Simulation summary

An O atom (bonded to 4 In at 2.08 to 2.36 Å) in non-crystalline In–Ga–Zn oxide with [In]:[Ga]:[Zn] = 2:1:1 (undefected host, quenched structure no. 1) was studied in r²SCAN with semicore states (remark: such values missed their lab check; a learned potential made the glass; the sign means little, as η is near 1), where its C_Q (e²qQ/h) of ¹⁷O equals -1.81 MHz.

The reaction H* + H* → H2(g) (recombinative desorption) at two neighbouring atoms of a step's edge (Si-H and Si-H) on hydrogen-covered (000-1) face of 4H-SiC with bilayer-high surface steps (A = 2.62 nm² per surface cell) was studied in transition-state theory on rev-vdW-DF2//r²SCAN+rVV10 (remark: r2SCAN+rVV10 missed its lab check on barriers; a spin crossing wasn't calculated), where its log₁₀ of the first-order rate constant for barrier crossing at 1100 °C, in s⁻¹ equals 3.9, its log₁₀ of the first-order rate constant for barrier crossing at 1350 °C, in s⁻¹ equals 5.6 and its log₁₀ of the first-order rate constant for barrier crossing at 1600 °C, in s⁻¹ equals 6.8.

Within r²SCAN on r²SCAN+rVV10 geometries, the reaction Al-N + H2O → Al-OH + H-N of one molecule with one Al-N bond in amorphous Al3O3N (at one 1.82 Å bond picked as typical, with the attacked Al bonded to 2 O and 2 N, and the leaving N to 4 Al at angles of 106°, 115° and 127° to the bond) (remark: barely checked against measurements; a learned potential made the glass; other bonds change too; probably about 0.2 eV too low, to judge by coupled cluster on molecules; the search is unsure in glasses with a metal; includes the molecule's move from another atom, where it may react more easily; the attacked bond doesn't fully break) is found to have a reaction barrier measured from the molecule's most stable state beside the bond of 1.50 eV.

Within rev-vdW-DF2, the CNH2/Cu(111) adsorption system (remark: this method missed its lab check) is found to have a formation energy taking CH4(g), NH3(g) and H2(g) as reference states of 2.37 eV.

the Ru/o-Hf0.5Zr0.5O2/Ru stack in short circuit ((111)-oriented Pca2_1 film, (0001)-oriented metal) (6 cation planes thick, ordered alloy, hcp Ru strained to fit the film, abrupt single-domain model, polarization counted from cubic fluorite, with Ta in place of all the outermost cations and 1/2 O added for each outermost cation at its top interface) was studied in LDA on r²SCAN+rVV10 geometries (remark: not checked against measurements; such voltages were far off in lab checks, mostly with the wrong sign), where its Vbi at D = 0 (top electron barrier minus bottom) equals -0.47 V.

the Ca3Ti2O7 member of the Ruddlesden-Popper homologous series (orthorhombic Cmc2_1, stress-free, axes of the undistorted Ruddlesden-Popper cell, a ≤ b) was studied in PBEsol (remark: not checked against measurements), where its average cation–anion–cation bond angle between linked octahedra equals 155.5 ° and its maximum deviation from 90° of the angles between lattice vectors equals 0.6 °.

Within ωB97M-V//ωB97X-D3(BJ), the gas-phase dissociation HfCl(NMe2)2⁺ → HfCl(NMe2) + NMe2⁺ (remark: not checked against measurements; the spin-orbit correction may lower a closed shell slightly too much; a ground state's spin is unsure; the ion is taken intact, though it has a lower isomer) is found to have a ΔE_diss(0 K) of 6.64 eV.

Within transition-state theory on optB88-vdW//r²SCAN+rVV10, the reaction O-H* + MoO2Cl2 → O-MoO2Cl* + HCl at a full inhibitor layer of hexafluoroacetylacetone (enol) (bound by Hhfac + OH* → C5HO2F6* + H2O; 2.7 per nm²), less one molecule per cell, on amorphous Al2O3 with 7.2 OH/nm² (in-plane cell area 1.11 nm², pressure of the gas 10 Pa) (remark: not checked against measurements; one patch of a glass that a learned potential made; the slab has a lower form; with estimated vibrations) is found to have a kB T² d ln k/dT for the reaction from the adsorbed state at 400 °C of 0.72 eV, a log10 of the rate constant from the adsorbed state in s⁻¹ at 400 °C of 7.8, a log10 of the backward rate constant (s⁻¹) at 400 °C of 11.1 and a log10 of the reactive sticking coefficient at 400 °C of -6.2.

Within B3LYP-D4/C-PCM, the intermediate in the aqueous oxidation of the Si-Ge bond of SiH2(GeH3)-GeH3 (a cluster model of SiGe) by H2O2 with NH3 (3 further explicit waters, etchant at 1 mol/L, its parts already together, multistep oxidation; at this point: adduct) is found to have a distance between the central Si and the leaving Ge of 2.412 Å, a length of the new Si-O bond of 1.891 Å and an angle of the new bond relative to the bond to the leaving group of 86 °.

Within r²SCAN, an O atom (bonded to 1 In and 3 Ga; 3.07 Å from the defect) at interstitial H (charge +1; as a hydroxyl; nearest metals Ga at 2.5 Å, Ga at 2.6 Å, Ga at 2.6 Å, In at 2.8 Å and In at 2.9 Å) in indium gallium oxide (amorphous, 2 In per 1 Ga) (remark: such values missed their lab check; a learned potential made the glass) is found to have a C_Q (e²qQ/h) of ¹⁷O of 2.43 MHz and an electric field gradient asymmetry parameter of 0.31.

Ruddlesden-Popper Sr3Ti2O7 with 1 La for Sr and 1 Sc for Ti in 2 formula units (lowest arrangement found, stress-free, space group P1, the ideal Ruddlesden-Popper cell's axes a ≤ b) was studied in LDA (remark: the same calculation in PBEsol on the r2SCAN+rVV10 structure missed its lab check), where its ε∞,aa equals 5.20, its electronic dielectric constant ε∞ along b equals 5.22 and its ε∞ (E ∥ c) equals 5.00.

Within r²SCAN ΔSCF on r²SCAN+rVV10 geometries, a Si atom (in C6H15O3Si; bonded to 3 O, and to O of the surface) of the adsorbed product of the step O-H* + Si(OEt)4 → O-Si(OEt)3* + EtOH on amorphous InGaZnO4 with 6.9 OH groups/nm² (areal coverage of 0.86 per square nanometer) (remark: not checked against measurements; one small patch, and a learned potential made the glass; the surface is metastable, as it has a lower form; the product may have lower forms) is found to have a core-level Si 2p3/2 binding-energy shift (relative to Si bonded to 4 O in gaseous Si(OEt)4) of -0.67 eV, an initial-state part of the Si 2p3/2 shift (relative to Si bonded to 4 O in gaseous Si(OEt)4) of 0.23 eV and a final-state (screening) part of the Si 2p3/2 shift (relative to Si bonded to 4 O in gaseous Si(OEt)4) of -0.90 eV.

Within RPBE//rev-vdW-DF2, the reaction Al(C2H5)2(EtCp)* → Al(C2H5)2* + (EtCp)* on Al-terminated RuAl(100) (remark: this method puts whole depositions too far uphill) is found to have a ΔrE for separately adsorbed species of -0.33 eV.

Within r²SCAN+rVV10, Gd- and Ta-codoped o-ZrO2 (Pca2₁), Gd at 12.5% and Ta at 12.5% of the cation sublattice (zero pressure, one Zr24Gd4Ta4O64 SQS) is found to have an effective coordination number of oxygen of 3.3 and an average bond distance of O to its bonded neighbors of 2.138 Å.

Within PBEsol, non-polar orthorhombic HfO2 (space group Pbcn) doped with 6.25 cat.% Si (in-plane lattice fixed to the polar phase's (111) plane at +2% biaxial strain, most stable orientation of this phase, one Hf30Si2O64 special quasirandom structure) (remark: not checked against measurements; the polar phase is strongly distorted) is found to have an energy referenced to the polar Pca21 film of 15.0 meV per formula unit.

An O atom (bonded to 3 In and 1 Zn at 2.05 to 2.20 Å) in indium zinc oxide (amorphous, 1 In per 2 Zn) (undefected host, quenched structure no. 2) was studied in LAK on r²SCAN geometries (remark: such values missed their lab check; a learned potential made the glass), where its C_Q (e²qQ/h) of ¹⁷O equals 2.09 MHz.

Within RPBE + defect scattering theory, the point defect V_Si in Mo3Si (trimolybdenum silicide) (Pm-3n) (remark: not checked against measurements) is found to have a residual resistivity increase per at.% of defects, dilute limit of 7.12 μΩ cm per at.%.

Within r²SCAN, an In atom (bonded to 5 O at 2.03 to 2.24 Å) in non-crystalline In–Ga–Zn oxide with [In]:[Ga]:[Zn] = 10:1:1 (undefected host, quenched structure no. 2) (remark: such values missed their lab check, which had only other elements; a learned potential made the glass) is found to have a ¹¹⁵In quadrupolar coupling constant C_Q of -252 MHz and an electric field gradient asymmetry parameter of 0.38.

layered hexagonal (held flat) AlN with Gd on 8.33% of the cation sites (clamped to the wurtzite phase's (0001) plane at -1% biaxial strain, one quasi-random Al44Gd4N48 cell) was studied in r²SCAN+rVV10 (remark: not checked against measurements), where its ΔE relative to the wurtzite film equals 500.7 meV per formula unit.

the gas-phase dissociative electron attachment e⁻ + AsOCl2 → AsOCl + Cl⁻ was studied in PBE0-D3(BJ)//ωB97X-D3(BJ) (remark: not checked against measurements), where its thermodynamic threshold (T = 0 K) equals -2.05 eV.

Within rev-vdW-DF2, the reaction HCHO* → CH2* + O* on Al-terminated γ-TiAl(110) (remark: not checked against measurements) is found to have a ΔrE for separately adsorbed species of -1.75 eV.

A free-standing (110) nanofilm (thickness 3.98 nm) of Ta (tantalum) (Im-3m) (17-atomic-layer film with current flowing along [001] at 300 K) was studied in r²SCAN (remark: not checked against measurements), where its width-normalized ballistic conductance at ΔEF = -0.2 eV equals 92.7 G₀/nm, its width-normalized ballistic conductance at ΔEF = -0.1 eV equals 89.6 G₀/nm, its width-normalized ballistic conductance at ΔEF = +0.1 eV equals 81.2 G₀/nm and its width-normalized ballistic conductance at ΔEF = +0.2 eV equals 76.2 G₀/nm.

Within transition-state theory on optB88-vdW//r²SCAN+rVV10, the reaction Mo(CO)6 → Mo(CO)5* + CO* at a full inhibitor layer of 1-octanethiol (bound by OctSH → C8H17S* + ½ H2; 5.9 per nm²), less one molecule per cell, on bare Mo(110) (1.54 nm² cell, gas at 10 Pa) (remark: not checked against measurements; from a constrained structure, not a true saddle; the reference layer relaxed to a lower form; the top may be a constrained point on the way into the layer; with estimated vibrations) is found to have a log10 of the rate constant from the adsorbed state in s⁻¹ at 250 °C of -27.6.

The reaction HCOOH → CHO2* + H* (by C-H scission, on the surface's metal atoms) on clean TiN(100) surface (A = 1.16 nm² per cell) was studied in optB88-vdW//r²SCAN+rVV10 (remark: not checked against measurements), where its E(adsorbed products) − E(separated reactants), with the surface annealed equals -0.50 eV.

Within DD-r²SCAN, the point defect Mo_Ga in alpha-gallium nitride (total magnetic moment 1 μB for q = +2 and 2 μB for q = +1) (remark: such values missed their lab check) is found to have a ΔE_rel at q = +2, initial geometry q = +1 of 0.65 eV, a Huang–Rhys factor S for relaxation in charge state +2 from the geometry of charge state +1 of 10, a ħω_eff, charge state q = +2, along the +2/+1 configuration coordinate of 58 meV, a ΔE_rel at q = +1, initial geometry q = +2 of 0.65 eV, a Huang–Rhys factor S for relaxation in charge state +1 from the geometry of charge state +2 of 10 and a ħω_eff, charge state q = +1, along the +2/+1 configuration coordinate of 57 meV.

Within transition-state theory on r²SCAN-D4//PBE0-D3(BJ), the gas-phase reaction SiMeCl3 + NH3 → SiCl3(NH2) + CH4 (remark: not checked against measurements; the barrier from the reactants' complex may be much higher) is found to have a base-10 logarithm of the per-molecule reaction rate in s⁻¹ at 200 °C and p(co-reactant) = 100 Pa of -18.8, a base-10 logarithm of the per-molecule reaction rate in s⁻¹ at 300 °C and p(co-reactant) = 100 Pa of -15.1 and a base-10 logarithm of the per-molecule reaction rate in s⁻¹ at 400 °C and p(co-reactant) = 100 Pa of -12.5.

a free pair of neutral magnesium and indium atoms (energetically most favorable electronic state identified) was studied in scalar-relativistic r²SCAN, where its HOMO energy at 1.8 Å equals -4.34 eV, its HOMO energy at 2 Å equals -4.16 eV, its HOMO energy at 2.2 Å equals -3.90 eV, its HOMO energy at 2.4 Å equals -3.69 eV, its HOMO energy at 2.6 Å equals -3.52 eV and its HOMO energy at 2.8 Å equals -3.38 eV.

Within PBEsol, strontium-doped TiO2 anatase (1 Sr in place of titanium and 1 vacant oxygen site in 16 formula units) (minimum-energy configuration among those sampled, fully optimized, Pm symmetry, axes as in undistorted anatase, ordered a ≤ b) (remark: not checked against measurements; the cell is polar, so this may be a frozen ferroelectric's response; includes local shifts around the defects) is found to have a point-charge polarization with formal ionic charges of 6.7 μC/cm².

Within RPBE//rev-vdW-DF2, the surface reaction CH2CN* + O* ⟶ CHCN* + OH* on the W(110) slab is found to have a barrier height from the separately adsorbed reactants of 1.76 eV.

The reaction Ga* + F* + H2O(g) → Ga(OH)* + HF(g) at a top Ga atom (originally bonded to 3 F and 2 O) on F-terminated β-Ga2O3(010) (11.6 F/nm²) (surface area of 1.37 nm² per cell) was studied in RPBE//r²SCAN+rVV10 (remark: not checked against measurements; the surface is metastable, as it has a lower form), where its reaction energy of ligand uptake equals -0.03 eV.

Within LC-ωPBE-D3(BJ)/SMD//B3LYP-D4, the reaction of H3PO4 with Al(OH)2(H2O)–SbH2 (model compound for AlSb) that cleaves the Al–Sb linkage in aqueous solution (with 3 extra explicit water molecules and 1 M etchant, route where the new group first attaches to the metal) (remark: this method missed its lab check; includes the metal's uptake of water; the metal may hold too few waters) is found to have a reactant-complex free energy at 25 °C, referenced to the free reactants of -19.2 kJ mol⁻¹, a free energy of the Al–O bond-forming transition state TS1 relative to the isolated reactants at 25 °C of 16.3 kJ mol⁻¹, a ΔG(INT1) at 25 °C relative to separated reactants (scissile bond intact, incoming non-water ligand coordinated to the metal) of -39.9 kJ mol⁻¹, a ΔG‡(TS2) with respect to the separated reactants for Al–Sb bond scission at 25 °C of 1.2 kJ mol⁻¹, a Gibbs energy of the second intermediate relative to the separated reactants (with the bond broken and a new group other than water on the metal, 25 °C) of -14.6 kJ/mol and a free energy of the third activated complex (H transfer) relative to the sum of the individual reactant free energies at 25 °C of -11.7 kJ mol⁻¹.

The reaction Si-CH3 + HCl → Si-Cl + CH4 of one molecule with one Si-CH3 bond in porous organosilicate glass (SiCOH) with two methyl groups to three Si (modelled as Si27C18O45H54) (at one 1.83 Å bond picked as typical, with the attacked Si bonded to 3 O and 1 C, and the leaving C to 3 H and 1 Si at angles of 110°, 111° and 111° to the bond) was studied in r²SCAN+rVV10 (remark: the glass is a bond-switching model), where its ΔE_ZPE (free gas + empty glass → pre-reactive complex) equals 0.05 eV, its zero-point correction to ETS, with the free gas and the empty glass as reference equals 0.05 eV and its zero-point energy correction to the energy of reaction (from the gas-phase molecule and the empty glass, with the by-product released as free gas) equals 0.08 eV.